First-principles data

Formula; Symmetry; System; expt.; Theory; Result
SrHfCO; R3m; -; -; r²SCAN+rVV10; theoretical smallest direct gap 1.212 eV
LaVN2Br2; Pmm2; in the LaNbN2Br2 lattice; -; DFT-PBEsol; theoretical band gap 0.00 eV
Al3As2Sb; P3m1; -; -; DFT (LDA); hole mass (harmonic mean over directions) 0.213 m_e
InGaAsSb; R3m; -; -; PBE+D3(BJ); formation energy -0.07 eV per atom
Ge2SiN4; P21/m; under biaxial strain of +1.5% in the (001) plane, other dimensions fixed; -; DFT (LDA); "energy relative to the unstrained cell 7.831 meV/atom; mean in-plane stress, positive in tension 7.154 GPa"
MoS2; -; sheet; -; DFT (LDA); theoretical band gap 1.86 eV
Sc3InN4; Cmmm; +2% uniaxial strain along [001]; -; SevenNet-0 (machine-learned potential); "energy relative to the unstrained cell 3.645 meV/atom; uniaxial stress, positive in tension 4.926 GPa"
LaPt3Ga2; P6/mmm; +2% biaxial strain in the (0001) plane; -; WC; "density of states within about 0.2 eV of the Fermi level 0.377 states/eV per atom; energy relative to the unstrained cell 11.49 meV/atom; mean in-plane stress, positive in tension 4.914 GPa"
CSi7; Pmm2; -; -; GFN1-xTB (tight binding); "shear modulus (Hill average) 54.72 GPa; Young's modulus (Hill average) 139.2 GPa; Poisson's ratio (Hill average) 0.272; Vickers hardness (empirical estimate) 8.263 GPa; longitudinal speed of sound in a polycrystal 8.716 km/s; transverse speed of sound in a polycrystal 4.875 km/s"
wurtzite CuCl; P63mc; -; CuCl (cubic (Td), F-43m): electron mass 0.4 m_e (single crystal); DFT-r2SCAN; mean electron effective mass 0.27 electron masses
CuTe; P63mc; -; -; DFT-PBE; theoretical band gap 0.00 eV
α-BiFeO3; -; (0001) in-plane biaxial strain of +0.75%; "unstrained BiFeO3 (rhombohedral R3c): density 8.33 g/cm³ (powder, X-ray density, XRD Rietveld); unstrained BiFeO3 (rhombohedral, R3c): a = 5.578, c = 13.862 Å (powder, XRD Rietveld)"; DFT-PBEsol; "lattice constant a 5.587 Å; lattice constant c 13.55 Å; density 8.512 g/cm³; mean distance to the nearest neighbour 2.015 Å; shortest distance from O to its first shell of neighbours 1.942 Å; longest distance from O to its first shell of neighbours 2.454 Å"